Calculations on a H interstitial defect neighboring Hf on the Al site (Hᵢ–Hf_Al) in theta-Al₂O₃ in C2/m (charge +1, spin 1/2, on the Al site with 6 O at a mean 1.93 Å, about Cs symmetry, nucleus: Al with 6 O at 1.82 to 2.02 Å, 4.09 Å from the atom with the most spin, mean of 2 alike) with HSE06 hybrid DFT (remark: this charge is never the stable one; the isotropic part lacks core polarization) yield an isotropic ²⁷Al hyperfine coupling a of 43.9 MHz and an axial ²⁷Al hyperfine coupling b (A∥ = a + 2b) of 1.86 MHz.
Calculations on a native N interstitial neighboring a native N interstitial (Nᵢ–Nᵢ) in wurtzite AlN (charge -1, spin 1/2, about C1 symmetry, nucleus: Al with 4 N at 1.82 to 1.90 Å, 4.18 Å from the atom with the most spin) with r2SCAN on HSE06 geometries (remark: the isotropic part lacks core polarization) yield an isotropic ²⁷Al hyperfine coupling a of 8.31 MHz and an axial ²⁷Al hyperfine coupling b (A∥ = a + 2b) of 1.75 MHz.